Simulation summary

| crystal | symmetry | system | functional | remark | result |
|---|---|---|---|---|---|
| CaLa4Cu6S10 | P-1 | negative charge carriers (e⁻) | r2SCAN with spin–orbit coupling | - | peak relaxation-time-normalized power factor at room temperature 11 ×10¹⁰ W/(m K² s); peak relaxation-time-normalized power factor at 600 K 17 ×10¹⁰ W/(m K² s); peak relaxation-time-normalized power factor at 900 K 20 ×10¹⁰ W/(m K² s) |
| NaAlO2 | Pna21 | at 300 K | r2SCAN meta-GGA | - | phonon thermal conductivity (κph) 8.9 W/(m K); isotopically pure lattice thermal conductivity 8.9 W/(m K); lattice thermal conductivity at a crystallite size of 100 nm 5.5 W/(m K); thermal diffusivity α (lattice only) 3.6 mm²/s; volumetric heat capacity at constant volume 2.43 MJ/(m³ K); anharmonic linewidth/frequency (heat-capacity-weighted, %) 1.8 |
| TaP (tantalum phosphide) | I41md | - | r2SCAN meta-GGA | - | Ta RMS displacement per axis at 298 K 0.049 angstrom; P RMS displacement per axis at 298 K 0.056 angstrom |
| Y2NiB4O10 | P21/c | - | r2SCAN+U | - | avg. on-site spring constant k of Y 255 N/m; avg. on-site spring constant k of Ni 243 N/m; avg. on-site spring constant k of B 472 N/m; avg. on-site spring constant k of O 343 N/m |
| Mg3ZnO4 | Cmmm | negative charge carriers (e⁻) | r2SCAN with spin–orbit coupling | - | Seebeck coefficient α for a doping density of 1e+18/cm³ at 900 K -496 μV/K; Seebeck coefficient α for a doping density of 1e+19/cm³ at 900 K -300 μV/K; Seebeck coefficient α for a doping density of 1e+20/cm³ at 900 K -127 μV/K |
| MgAs4 | P41212 | calculated at 600 K | r2SCAN meta-GGA | - | κL along a in a single 100 nm grain 1.2 W/(m K); κL along b in a single 100 nm grain 1.2 W/(m K); lattice thermal conductivity κL of an individual 100 nm crystallite along the c axis 1.1 W/(m K) |
| Sr3LaMn2Ti2O12 | R-3m | - | r2SCAN+U | has imaginary modes; without LO-TO splitting | maximum zone-center phonon frequency (no LO-TO splitting) 833 1/cm |
| BaZnSi3O8 | P-1 | - | r2SCAN meta-GGA | - | optical dielectric constant 2.61; ionic contribution to the dielectric constant 4.16; n 1.62; optical birefringence 0.028; electronic zero-frequency reflectivity R(0) 0.055; high-frequency polarizability α∞ 15.8 Å³ per formula unit |